{"compound": "self-trapped holes (a peroxide at charge +2) in amorphous In-Ga oxide (In:Ga = 3:1)", "system": "on atoms within a few Å of an O site at the top of the valence band, originally bonded to In at 2.02 Å, In at 2.05 Å, In at 2.10 Å, Fermi level at the conduction band minimum, against the perfect film", "method": "HSE06 (relaxed in HSE06)", "remark": "a learned potential made the glass; not checked against measurements, and a related check on crystals missed; one site in one model", "ΔEf (charge +2) [eV]": 2.75, "ΔEf (charge +1) [eV]": 1.77}
{"compound": "Si2Cl6 adsorbed on Ru(0001), with a full layer of H in fcc hollows", "system": "coverage 0.99 per nm², intact", "method": "rev-vdW-DF2", "remark": "not checked against measurements", "adsorption energy (negative if bound) [eV]": -0.47}
{"compound": "F on O's site in amorphous In-Zn oxide (In:Zn = 1:5)", "system": "at an O site originally bonded to Zn at 1.98 Å, Zn at 2.01 Å, In at 2.16 Å, In at 2.23 Å, Fermi level at the conduction band minimum, against ½F2 and ½O2", "method": "HISS", "remark": "a learned potential made the glass; not checked against measurements; one site in one model; in a larger cell the conduction band may take its electrons", "ΔEf (charge -1) [eV]": 0.74}
{"compound": "insertion reaction SnCl4 + SiCl2 → Sn(SiCl3)Cl3 in the gas phase", "method": "ωB97X-D3(BJ)", "entropy change of the reaction at 298 K and 1 bar [J/(mol K)]": -162.1, "zero-point vibrational energy contribution to the heat of reaction [kJ mol⁻¹]": 6.0}
{"compound": "short-circuited CoSi2(001)/Hf0.5Zr0.5O2(001)/CoSi2(001) capacitor with a ferroelectric Pca2_1 film and Si-terminated electrodes", "system": "ordered alloy slab spanning 6 cation planes, fluorite-phase CoSi2 constrained to the film's in-plane lattice, one domain, abrupt interfaces, polarization defined against cubic fluorite", "method": "TASK on r2SCAN+rVV10 geometries", "remark": "the same calculation in HSE06 missed its lab check; the electrode is strained by up to 5.1%; the film is so thin that its interfaces distort its middle", "conduction-band offset from the electrode Fermi level (P away from the interface) [eV]": 1.88, "electron Schottky barrier height with polarization pointing toward the interface [eV]": 1.83, "hole Schottky barrier height with polarization pointing away from the interface [eV]": 3.50, "p-type Schottky barrier with polarisation pointing towards the interface [eV]": 3.55}
{"compound": "elementary step CH3C(CH)OH* → CH3C(CH)O* + H* at the Al/Co-terminated (110) surface of CoAl", "method": "RPBE//rev-vdW-DF2", "remark": "not checked against measurements", "reaction energy with each species adsorbed separately [eV]": -0.69}
{"compound": "conversion of SiH* to H* + Si* on a δ-Ni2Si(100) slab terminated by its Ni layer (bulk axes b < a < c)", "method": "harmonic transition-state theory on RPBE//rev-vdW-DF2", "lg(k_fwd/s⁻¹) at 200 °C": 9.9, "lg(k_fwd/s⁻¹) at 300 °C": 10.5, "lg(k_fwd/s⁻¹) at 400 °C": 10.9}
{"compound": "zinc-blende Si0.5Ge0.5", "system": "cobalt interstitial, ordered alloy, total magnetic moment 2 μB for q = +1 and 3 μB for q = 0", "method": "r2SCAN + one-dimensional multiphonon theory with HSE06 coupling", "remark": "other routes probably dominate; such values missed their lab check badly, and real capture can be far faster", "electron trapping cross-section at 300 K, direct multiphonon mechanism, trap charge +1 before capture [cm²]": 6.6e-15}
{"compound": "loss of OH from ScH2(OH) to give ScH2 in the gas phase", "method": "B2GP-PLYP-D3(BJ)//ωB97X-D3(BJ)", "remark": "not checked against measurements", "bond dissociation energy (BDE) at 0 K [eV]": 5.68}
{"compound": "amorphous InGaZnO4", "system": "In atom (bonded to 5 O at 2.09 to 2.22 Å), defect-free, quenched sample 4", "method": "LAK on r2SCAN geometries", "remark": "such values missed their lab check, which had only other elements; a learned potential made the glass; the sign means little, as η is near 1", "C_Q (e²qQ/h) of ¹¹⁵In [MHz]": 113}
{"compound": "alpha-AlF3", "space_group": "R-3c", "system": "interstitial Ti", "method": "r2SCAN with HSE06 band edges", "remark": "a lower state may be missing; less sure for a partly filled d or f shell; an unsure finite-size correction; the host's gap may be too narrow", "trap level Et − Ev (2+/3+) [eV]": 3.57, "trap depth Ec − Et (2+/3+) [eV]": 6.94, "trap level Et − Ev (+/2+) [eV]": 7.76, "trap depth Ec − Et (+/2+) [eV]": 2.76}
{"compound": "bare Mo(110) slab", "system": "C atom (bonded to H, N and 2 C; one of 2 alike) of intact adsorbed SiH3(NiPr2), coverage = 0.89/nm2", "method": "r2SCAN ΔSCF on r2SCAN+rVV10 geometries", "remark": "not checked against measurements; at best metastable, as a reacted form is lower", "core-level C 1s binding-energy shift (relative to C bonded to H, N and 2 C in gaseous SiH3(NiPr2), after adding the adsorbate-free surface's work function) [eV]": -0.96, "initial-state part of the C 1s shift (relative to C bonded to H, N and 2 C in gaseous SiH3(NiPr2), after adding the adsorbate-free surface's work function) [eV]": 1.32, "final-state (screening) part of the C 1s shift (relative to C bonded to H, N and 2 C in gaseous SiH3(NiPr2), after adding the adsorbate-free surface's work function) [eV]": -2.28}
{"compound": "Rh", "space_group": "Fm-3m, No. 225", "system": "isolated 2.2 nm thick (111) slab, conduction along [1-21] at 300 K, 10 atomic planes thick", "method": "PBEsol + non-self-consistent spin-orbit coupling on rescaled r2SCAN geometries", "remark": "not checked against measurements; functionals differ widely on its moments", "width-normalized ballistic conductance at ΔEF = -0.2 eV [G₀/nm]": 52.6, "width-normalized ballistic conductance at ΔEF = -0.1 eV [G₀/nm]": 51.9, "width-normalized ballistic conductance at ΔEF = +0.1 eV [G₀/nm]": 49.8, "width-normalized ballistic conductance at ΔEF = +0.2 eV [G₀/nm]": 49.8}
{"compound": "bare W(110) slab", "system": "C atom (bonded to 2 H and 2 C) of intact adsorbed EtCOOH, coverage = 0.88/nm2", "method": "PBEsol ΔSCF on r2SCAN+rVV10 geometries", "remark": "not checked against measurements", "core-level C 1s binding-energy shift (relative to C bonded to 2 H and 2 C in gaseous EtCOOH, after adding the adsorbate-free surface's work function) [eV]": -1.51}
{"compound": "O interstitial in amorphous In-Ga-Zn-O (In:Ga:Zn = 2:1:3)", "system": "at a site where it rests at charge 0 as a peroxide ion, with O bonded to Ga at 1.91 Å, In at 2.38 Å, and O bonded to Zn at 2.01 Å, Zn at 2.02 Å, Zn at 2.15 Å, Fermi level at the conduction band minimum, against ½O2", "method": "HSE06 hybrid DFT", "remark": "a learned potential made the glass; not checked against measurements, and a related check on crystals missed; one site in one model; includes a lasting rearrangement of the glass", "ΔEf (charge -2) [eV]": -0.59}
{"compound": "zinc-blende InP", "space_group": "F-43m", "system": "P on In's site next to Si on In's site, charge +1, Cs symmetry, local vibrational mode: the 6th highest of 10 found about its light atoms, in a phonon gap", "method": "r2SCAN meta-GGA", "remark": "the defect has a further local mode, which wasn't calculated; further local modes may be missing", "fractional contribution to the mode kinetic energy from a P neighbour 2.21 Å away from the Si of the defect": 0.22, "proportion of the vibrational mode's kinetic energy localised on the silicon of the defect": 0.15, "proportion of the vibrational mode's kinetic energy localised on the phosphorus of the defect": 0.14, "modal KE fraction (nearby In, higher value of 2)": 0.09, "fractional contribution of a nearby indium atom to the kinetic energy of the mode (lesser of 2 such contributions)": 0.07, "fractional contribution to the mode kinetic energy from a P neighbour 2.34 Å away from the Si of the defect": 0.05}
{"compound": "an isolated pair of neutral H and Ge atoms", "system": "lowest electronic state found, head-on collision, by centre-of-mass energy", "method": "scalar-relativistic PBE0", "remark": "not checked against measurements", "distance of closest approach at 1000 eV [Å]": 0.1647, "distance of closest approach at 3000 eV [Å]": 0.0843}
{"compound": "clean RuAl(110) slab", "system": "C atom (bonded to 3 H and C) of intact adsorbed EtCOOH, coverage = 1.00/nm2", "method": "r2SCAN on r2SCAN+rVV10 geometries", "atoms-in-molecules (AIM) charge on C in the ground state [e]": 0.00, "net Bader charge of the core-ionized carbon atom, core-hole charge included [e]": -1.12, "Bader electrons gained by the adsorbate upon core-hole creation (overestimates the charge transfer)": 0.42}
{"compound": "gas-phase reaction Ti(NiPr2)(OMe)3 → Ti(NHiPr)(OMe)3 + propene", "method": "ωB97M-V//PBE0-D3(BJ)", "remark": "not checked against measurements", "ΔH‡_298K for a single step [kJ mol⁻¹]": 281.7, "one-step free-energy barrier, ΔG‡, at T = 298 K and p = 1 bar [kJ mol⁻¹]": 285, "one-step free-energy barrier, ΔG‡, at T = 500 K and p = 1 bar [kJ mol⁻¹]": 287, "one-step free-energy barrier, ΔG‡, at T = 700 K and p = 1 bar [kJ mol⁻¹]": 288}
{"compound": "amorphous SiO2 after drying, with 1.4 free OH/nm² and exposed, strained Si centers", "system": "C atom (in C4H10Ga; bonded to 3 H and C; one of 2 alike) of reacted GaEt3 (split into C4H10Ga (on O) and C2H5 (on Si)), coverage = 0.69/nm2", "method": "r2SCAN+rVV10", "remark": "one small patch, and a learned potential made the glass; the surface is metastable, as it has a lower form; other products may be lower", "bonded C–H distance [Å]": 1.09, "interatomic distance between bonded C atoms [Å]": 1.53, "vertical offset Δz from the highest non-H atom of the pre-adsorption surface [Å]": 1.6}
{"compound": "hydroxylated (0001) slab of wurtzite ZnO (bridging OH: 5.6 nm⁻²)", "system": "Mo atom (bonded to 2 O and 2 Cl, and to O of the surface) of intact adsorbed MoO2Cl2, coverage = 0.92/nm2", "method": "r2SCAN on r2SCAN+rVV10 geometries", "remark": "the slab has an unscreened polarization field; partly dissociated, with a bond stretched by over 18%; a bond of the surface opens; less sure, as electrons probably drifted into a level that the hole pulls down", "net Bader charge of the core-ionized molybdenum atom, core-hole charge included [e]": 2.23, "Bader electrons gained by the adsorbate upon core-hole creation (overestimates the charge transfer)": 0.59}
{"compound": "amorphous Al2O3 with 7.2 OH/nm²", "system": "MoO2Cl2 adsorbed on a full inhibitor layer of benzenethiol (bound by PhSH + OH* → C6H5S* + H2O; 2.7 per nm²), supercell area of 1.11 nm²", "method": "transition-state theory on rev-vdW-DF2//r2SCAN+rVV10", "remark": "not checked against measurements; one patch of a glass that a learned potential made; the slab has a lower form; with estimated vibrations", "Arrhenius activation energy of molecular desorption at 400 °C [eV]": 0.87, "log10 of the rate constant for non-dissociative desorption in s⁻¹ at 250 °C": 8.9, "log10 of the rate constant for non-dissociative desorption in s⁻¹ at 400 °C": 10.8, "log10 of the rate constant for non-dissociative desorption in s⁻¹ at 550 °C": 11.9}
{"compound": "the aqueous equilibrium [MoOF3(HF)(H2O)] + HF ⇌ [MoF5(H2O)] + H2O", "method": "PBE0-D3(BJ)/SMD//B3LYP-D4 with no outer waters", "remark": "not checked against measurements, and ωB97M-V/SMD's mean absolute error on binding constants is 8.1 log units", "base-10 logarithm of the equilibrium constant at 25 °C": -5.7}
{"compound": "initially bare NiAl(110), after adsorbing 13.0 H per nm²", "system": "0.92 nm² cell", "method": "r2SCAN+rVV10", "remark": "this method missed its lab check on level shifts", "work function [eV]": 4.49, "change in work function from the unmodified surface [eV]": -0.38}